Calculated properties

When N2 adsorbed on Ir(111) with a precoverage of 2.9 PF3 nm⁻² (supercell area of 1.03 nm²) is calculated with rev-vdW-DF2, the adsorbate net charge from Bader charge analysis is -0.17 e, the work-function difference between the surface with and without the adsorbate is -0.01 eV and the maximum harmonic vibrational wavenumber of the adsorbate is 2153 cm-1. We ran HSE06 on r2SCAN+rVV10 geometries on a parallel bilayer of MoSi2N4 in AbBcBbA BcCaCcB stacking (at -4% biaxial strain, sites lettered from the bottom, anions in capitals) (remark: not checked against measurements) and found that its calculated bandgap is 3.3 eV. When a Zn atom (neighbours O at 1.92, 1.95 and 1.98 Å; H at 1.76 Å; nearest metal Zn at 2.73 Å; 1.76 Å from the defect) at an O vacancy holding one H (charge +1; as H on metal; the missing O was bonded to 4 Zn; nearest metals Zn at 1.9 Å, Zn at 2.0 Å, Zn at 2.0 Å, Zn at 2.6 Å and In at 3.0 Å) in amorphous In-Zn-O with In:Zn = 1:5 is calculated with LAK ΔSCF on r2SCAN geometries (remark: not checked against measurements; a learned potential made the glass; without the cell's charged background, about 0.2 eV higher per unit of positive charge), the Zn 2p binding energy relative to the average for zinc in the defect-free film is 0.34 eV. We ran optB88-vdW on rev-vdW-DF2 geometries on an ordered monolayer of the alcohol C4H10O (R-OH → RO* + H*, R = butyl, H* on a surface anion) on bare rutile GeO2(110) (2.8 molecules per nm², 1 per cell) (remark: this kind of calculation missed its lab check; sensitive to the slab's thickness; such changes were mostly too negative) and found that its surface-dipole contribution to the work function change on coating (vacuum-level step, no band bending) is -1.66 eV. We ran transition-state theory on r2SCAN+rVV10 on a single niobium adatom at an A-type step, with its square microfacet, on Al(111) (remark: this method missed its lab check on barriers; the adatom is metastable, as it's lower once it enters or rearranges the surface; functionals disagree on its spin) and found that its rate constant k(25 °C) per path for hops along the step's lower edge is 49000 s⁻¹, its rate constant k(100 °C) per path for hops along the step's lower edge is 1.8e+06 s⁻¹, its rate constant k(250 °C) per path for hops along the step's lower edge is 1.1e+08 s⁻¹ and its rate constant k(400 °C) per path for hops along the step's lower edge is 1.1e+09 s⁻¹. When Be migration by the interstitial mechanism in MoSi2 in I4/mmm is calculated with optB86b-vdW on r2SCAN geometries (remark: not checked against measurements), the migration barrier within the (001) plane is 2.84 eV and the activation energy for migration in three dimensions is 2.88 eV. We ran HISS on Be on Si's site next to Ti on Si's site in 4H-SiC in P63mc (on the hexagonal site of Si and the quasi-cubic site of Si, net spin 1 μB at charge -1 and 0 μB at charge -2) (remark: the carrier changes its orbital on the way; from an extrapolated curve; such barriers missed their lab check, and real ones can be far lower) and found that its classical activation energy for hole capture at charge -2, from the CC diagram is 0.23 eV. When the etch step (*Ge)3GeBr + HF(g) → (*Ge)3GeF + HBr(g) (HF replacing Br) on Ge(111) capped by a monolayer of Br, one on each topmost Ge (1.25 nm² supercell) is calculated with ωB97M-V//r2SCAN+rVV10 (remark: r2SCAN+rVV10 missed its lab check on barriers; a higher saddle may lie on the way), the activation energy Ea, referenced to the adsorbed state is 1.64 eV, the ΔETS (relative to the separated reactants) is 1.47 eV and the backward barrier from the adsorbed product state is 1.16 eV. We ran ωB97M-V//ωB97X-D3(BJ) on the reactant complex of the gas-phase oxygen transfer Ir(EtCp)(CO) + N2O → IrO(EtCp)(CO) + N2 (triplet) (remark: not checked against measurements; strong spin-orbit coupling is left out) and found that its ΔH(298 K) relative to separated reactants is -16.0 kJ/mol. When GaAs (F-43m) with a substitutional mercury concentration of 1.4×10²¹ cm⁻³ (6.25% of the gallium sublattice) (periodic dopants in charge state q = 0, undoped lattice parameters from r2SCAN, w/o SOC) is calculated with r²SCAN (remark: the same calculation in HSE06 missed its lab check; the mass is rough, as the band is strongly mixed), the optical effective mass of the valence-band holes is 0.451 m₀ and the bare plasma frequency ωp is 2.05 eV. We ran HSE06 on near-interface Ga_Hf in an a-HfO2/a-In3GaZn2O8 stack (within a-HfO2, 1.2 Å beyond interface 2, first shell of 6 O) (remark: one site in one model; involves a charge at which the stack's own anions bond to each other; this method missed its lab check) and found that its (+1/-1) charge transition level above the VBM of amorphous In3GaZn2O8 is 1.70 eV, its (+1/-1) charge transition level below the CBM of amorphous In3GaZn2O8 is 0.57 eV, its (+1/-1) charge transition level above the VBM of amorphous HfO2 is 1.65 eV and its (+1/-1) charge transition level below the CBM of amorphous HfO2 is 3.91 eV. We ran r²SCAN on a defect pair of a silicon atom occupying a zirconium lattice site and a titanium atom occupying a zirconium lattice site (Si_Zr–Ti_Zr) in monoclinic O2Zr (defect charge of 0) (remark: such values missed their lab check) and found that its initial-state chemical shift of the oxygen 1s binding energy for one atom 2.8 Å from the centre of the defect, referenced to the perfect lattice is 0.47 eV, its initial-state chemical shift of the oxygen 1s binding energy for one atom 2.9 Å from the centre of the defect, referenced to the perfect lattice is 0.14 eV, its initial-state chemical shift of the oxygen 1s binding energy for one atom 3.2 Å from the centre of the defect, referenced to the perfect lattice is -0.40 eV, its initial-state chemical shift of the oxygen 1s binding energy for one atom 3.5 Å from the centre of the defect, referenced to the perfect lattice is 0.14 eV, its initial-state chemical shift of the oxygen 1s binding energy for one atom 4.0 Å from the centre of the defect, referenced to the perfect lattice is -0.62 eV and its initial-state chemical shift of the oxygen 1s binding energy for one atom 4.4 Å from the centre of the defect, referenced to the perfect lattice is -0.56 eV.